Calculated properties

RPBE gives Zr solute atom in the [001]-tilt Σ5 (310) symmetric grain boundary of bcc Mo (solute concentration at the boundary of 1 atom/0.78 nm²) (remark: the same calculation in r2SCAN missed its lab check) a segregation energy from a substitutional site in bulk Mo (negative if bound) (most stable site) of -0.43 eV.